First-principles data

We ran r2SCAN+rVV10 on the reaction SiCl2(g) + CH3* → CH2(SiHCl2)* (insertion in a surface bond) at a surface Si atom at a step's edge on otherwise H-passivated 4H-SiC(000-1) surface with bilayer-high steps (H adsorbed on a neighbouring Si atom, 2.62 nm² slab cell) and found that its Bader charge of reacting C (TS) is -1.08 e, its Bader charge of reacting H (TS) is -0.32 e and its Bader charge of reacting Si (TS) is 2.08 e.
We ran r2SCAN+rVV10 on the reaction Ru(EtCp)2 → C14H17Ru* + H* (by C-H scission; Ru(EtCp)2 = bis(ethylcyclopentadienyl)ruthenium) at a full inhibitor layer of 3-hexyne (bound by hexyne → C6H9* + ½ H2; 3.4 per nm²) on bare W(110) slab (1.48 nm² supercell) (remark: an unconfirmed saddle) and found that its q_Bader of the reacting C atom at the transition state is -0.23 e and its q_Bader of the reacting H atom at the transition state is -0.17 e.
We ran r2SCAN+rVV10 on the reaction [C4H9O3P]H* + RuO4 → [C4H9O3P]ORuO2(OH)* at a full inhibitor layer of butylphosphonic acid (bound by BuPO3H2 + OH* → PC4H10O3* + H2O; 0.7 per nm²) on methylated amorphous SiO2 with 2.8 × 10¹⁴ Si-CH3/cm² and 1.4 × 10¹⁴ OH/cm² (SiOCH model) (1.45 nm² supercell) (remark: one patch of a glass that a learned potential made; the slab may have a lower form) and found that its q_Bader of the reacting C atom at the transition state is -0.09 e and its q_Bader of the reacting H atom at the transition state is 0.37 e.
When the reaction AlMe2(OiPr) → C5H12AlO* + H* (by C-H scission; AlMe2(OiPr) = isopropoxodimethylaluminium) at a full inhibitor layer of butanethiol (bound by BuSH → C4H9S* + ½ H2; 6.1 per nm²), less one molecule per cell, on bare Cu(111) slab (1.48 nm² supercell) is calculated with r2SCAN+rVV10 (remark: an unconfirmed saddle; the inhibitors move aside, over an unknown barrier), the q_Bader of the reacting C atom at the transition state is -0.88 e and the q_Bader of the reacting H atom at the transition state is -0.15 e.